HSE06 gives the Ga<sub>2</sub>GeSe (1 0 1) surface (I-42d) (half a layer of Ga termination above Se, from the bulk band edges) an EA of 4.01 eV.

r²SCAN+rVV10 with HSE06 band edges predicts that a neodymium antisite on the scandium site in Na<sub>3</sub>NdSc<sub>2</sub>Te<sub>6</sub> (C2/m) (growth conditions most conducive to defect formation) has a formation energy with the Fermi level at midgap of 0.15 eV.

DD-RSH-CAM predicts that a vacant zinc site in ZnGa<sub>2</sub>GeN<sub>4</sub> (I-42m) has an E(-/2-) - E<sub>VBM</sub> of 2.02 eV and an E<sub>CBM</sub> - E(-/2-) of 1.41 eV.

r²SCAN+U predicts that the AgMoF<sub>6</sub> (1 -1 1) surface (P-1) (F termination above 2 F) has a γ<sub>surf</sub> of 0.10 J m-2.